First-principles data

crystal  space group  system  functional  remark  result
AlCp adsorbed on Al-terminated θ-CuAl2(001) precovered with 10.9 Al per nm²  -  slab cell with a surface area of 1.46 nm²  rev-vdW-DF2  this method missed its lab check on clean surfaces  formation energy (against AlCp(g)) -1.71 eV
gaseous SnMe3(NHtBu)  -  name: (tert-butylamido)trimethyltin  PBE0-D3(BJ)//ωB97X-D3(BJ)  not checked against measurements; the ion is at best metastable  adiabatic EA -0.50 eV; vertical detachment energy (VDE) of the anion 0.89 eV
bare W(110)  -  inhibitor layer of pyrrole (bound by pyrrole → C4H4N* + ½ H2), 1.48 nm² cell, 0.7 molecules per nm²  r2SCAN+rVV10  -  mean d(C-W) of the bonds to the surface 2.37 Å; mean d(N-W) of the bonds to the surface 2.13 Å; mean fragment charge (Bader) for the largest adsorbed piece of a molecule -1.15 e; μ_cell(inhibited) − μ_cell(uninhibited), positive for the positive end outward 0.54 e Å
bare Cu(111)  -  reaction [Cl]* + Ru(EtCp)2 → EtCp* + [Cl]Ru(EtCp) (Ru(EtCp)2 = bis(ethylcyclopentadienyl)ruthenium) at a full inhibitor layer of trichloro(propyl)silane (bound by Si(nPr)Cl3 → SiC3H7Cl2* + Cl*; 2.0 per nm²), less one molecule per cell,, 1.48 nm² cell  r2SCAN+rVV10  not checked against measurements  reaction energy between isolated reactants and isolated products 1.82 eV
a 5-layer stack of MoS2 in AbA BcB AbA BcB CaC stacking  -  sites lettered from the bottom, anions in capitals  HSE06 on r2SCAN+rVV10 geometries  not checked against measurements  change in average atomic-site electrostatic potential from layer 1 to layer 2 (numbered from the bottom up) -42.3 mV; change in average atomic-site electrostatic potential from layer 2 to layer 3 (numbered from the bottom up) 50.0 mV; change in average atomic-site electrostatic potential from layer 3 to layer 4 (numbered from the bottom up) -51.0 mV; change in average atomic-site electrostatic potential from layer 4 to layer 5 (numbered from the bottom up) -57.0 mV
bare Mo(110)  -  reaction N2H4 → NHNH2* + H* (dissociative adsorption), 1.12 nm² cell  r2SCAN+rVV10  not checked against measurements  adsorption energy of the reactant before it reacts (negative values mean binding) -1.89 eV; energy change on going from the separated reactants to the product -3.22 eV
gaseous SiMe2(vinyl)⁻  -  singlet, anion of: dimethyl(vinyl)silicon  ωB97X-D3(BJ)  -  Si Hirshfeld charge -0.15 e; charge per CH3 ligand (Hirshfeld) -0.25 e; q_Hirshfeld(vinyl) -0.35 e
formation of CH3N* and H* from CH3NH* on the Mo/N-terminated β-Mo2N(001) slab  -  -  rev-vdW-DF2  this method missed its lab check  activation energy (E_a) relative to the adsorbed reactant state 1.13 eV
WO2Cl2* → WOCl2* + O* on the Si-terminated tetragonal WSi2(112) surface  -  -  harmonic transition-state theory on RPBE//rev-vdW-DF2  an earlier saddle may be higher; it probably has a faster way to split  log10(k_f/s⁻¹) at 200 °C 0.4; log10(k_f/s⁻¹) at 300 °C 2.6; log10(k_f/s⁻¹) at 400 °C 4.1; log10 of the reactive uptake coefficient per gas-surface collision at T = 300 °C -3.4
amorphous In-Ga oxide (In:Ga = 1:2)  -  O atom (bonded to 1 In and 2 Ga; 2.79 Å from the defect) at interstitial H (charge -1; as a hydroxyl; nearest metals Ga at 2.5 Å, In at 2.6 Å, Ga at 2.7 Å, In at 2.7 Å and In at 3.5 Å)  r2SCAN  such values missed their lab check; a learned potential made the glass; metals trap two of the electrons, and in HSE06 such forms are almost never as stable as charge +1; includes a lasting rearrangement of the glass  ¹⁷O quadrupole coupling C_Q (eQV_zz/h) 5.38 MHz; η (EFG) 0.56
isolated neutral Cd–Re atom pair  -  lowest electronic state found, unrestricted calculation  scalar-relativistic ωB97M-V  unlike r2SCAN's  N↑ − N↓ at 0.7 Å separation 1
Ir/Ir via interface, fcc (001) on both sides, with 6.8 C atoms/nm² at the interface  -  sequence from the lowest layer up, close-packed atomic rows parallel to each other  PBEsol + spin-orbit coupling + Landauer transport  the same calculation in r2SCAN missed its lab check on sharp joins of pure metals; an idealized interface  RA product 0.294 fΩ m²; average probability of electron reflection 36.3 %; areal Landauer conductance 1.235 ×10¹⁵ S/m²
a free-standing (101) film of 4 cation layers cut from anatase (I41/amd) TiO2  -  2×1 cell, with 4 HF taken up on each face per 39 Å² cell  r2SCAN+rVV10  not checked against measurements; some molecules are loosely bound and turn easily; sensitive to the arrangement of H  average Bader charge of O bonded to 2 cations at the surface with the lower vacuum level -1.12 e; average bond length of 3-fold coordinated O at the surface with the lower vacuum level 1.95 Å; average Bader charge of O bonded to 3 cations at the surface with the lower vacuum level -1.18 e; mean Bader charge of OH3 bound to no cations (at the face with the lower vacuum level) 0.81 e
Si (silicon)  -  B_{Si}-Au_{Si} pair, charge state 0, total spin 1, approximate point group C1  DD-PBE0 on HSE06 geometries  the ground state is unsure  total spin population on the Au atoms 0.29 electrons; total spin population on the B atoms 0.29 electrons; total spin population on the Si atoms 1.41 electrons
gaseous Hf(OH)3  -  -  ωB97M-V//PBE0-D3(BJ)  -  ground-state 2S+1 2
an N dangling bond (backed by two Si) near the interface of Si2N2O on Si(001)  -  4.6 Å into the amorphous Si2N2O from interface 1, total charge 0, reaction: N-H + H′2 → N-H′ + HH′  HSE06 + transition-state theory with a kT/h prefactor  one path at one site in one model; not checked against measurements  lg(k_f/s⁻¹), ZPE-corrected, at 125 °C -7.2; lg(k_f/s⁻¹), ZPE-corrected, at 400 °C 1.3; log10 of the ZPE-corrected reverse rate constant in s⁻¹ at 125 °C -7.2; log10 of the ZPE-corrected reverse rate constant in s⁻¹ at 400 °C 1.3
gas-phase reaction CrO3⁻ → CrO2 + O⁻  -  -  ωB97M-V//ωB97X-D3(BJ)  not checked against measurements; unsure, as CCSD(T) disagrees; the double hybrid and the other functionals disagree  ΔE of dissociation at 0 K 6.43 eV
C6H6(a) + O(a) → cyclo[CCHCHCHCHCH](a) + OH(a) step on the Ru(0001) slab  -  -  RPBE//rev-vdW-DF2  -  activation barrier from reactants adsorbed at infinite separation 1.84 eV
α-Al2O3(0001) (hydroxylated, bridging OH: 15.3 nm⁻²)  -  band of the O-H stretch of OH bonded to two Al (the lower in wavenumber of 2 such; 3 modes per cell) at the reacting site before the step O-H* + MoF6 → O-MoF5* + HF, 1.4 nm² per periodic cell  rev-vdW-DF2  such values missed their lab check in r2SCAN+rVV10  harmonic vibrational frequency (intensity-weighted average) 3672 cm-1
SeWS/SWSe bilayer of Janus WSSe in the AbA BcB configuration  -  stacking listed bottom to top, anions in uppercase, under an out-of-plane electric field D/ε0, positive pointing up, fixed atomic positions  HSE06 on r2SCAN+rVV10 geometries  not checked against measurements  computed energy band gap for an external field strength of -2 V/nm 1.581 eV; computed energy band gap for an external field strength of 0 V/nm 1.651 eV; computed energy band gap for an external field strength of 2 V/nm 1.515 eV
CH3N(CH2)CHCHN(CH2)CH2 adsorbed on δ-Ni2Si(100) (b < a < c setting) with Ni termination  -  -  rev-vdW-DF2  -  shortest C–Ni bond length between adsorbate and surface 2.00 Å; longest C-N bond length in the adsorbate 1.45 Å; intra-adsorbate C–C bond length 1.42 Å
β-gallium oxide  C2/m, no. 12  Sn_{Ga}-C_{O} pair, charge +1, at a 3-fold site of O and a 6-fold site of Ga, Cs symmetry, local vibrational mode: the only one, mainly a stretch of Sn-C  r2SCAN  may lie within the host's longitudinal optical band  proportion of the vibrational mode's kinetic energy localised on the carbon of the defect 0.89
elementary step Rh(PF3)4* → Rh(PF3)3* + PF3* on RhAl(110) with mixed Al/Rh termination  -  -  rev-vdW-DF2  the saddle has no imaginary mode on a rigid slab  rhodium-phosphorus distance in the activated complex (bond being broken) 3.00 Å; net Bader charge of the adsorbate at the transition state -0.73 e; zero-point vibrational energy correction to the forward reaction barrier 0.02 eV
CH3C(CH)CH2(ads) on Al3Ta(110) with Al termination  -  -  rev-vdW-DF2  -  net atoms-in-molecules (AIM) charge of the adsorbate -1.55 e; ΔWF on adsorption, 1.4 nm² per adsorbate -0.14 eV; largest harmonic frequency of the adsorbed species 3023 cm-1